Computed values

CuBiH4 (Cmmm), at 1 GPa / LDA / calculated energy gap 0.00 eV